First-principles data

CrRu2 in C2/m, (001) surface, 6.0 Å film / DFT-r2SCAN (remark: doubtful) / work function 4.76 eV
Sr4BaO5 in C2/m, (010) face, 7.3 Å thick film / BEEF-vdW / electron affinity 2.01 eV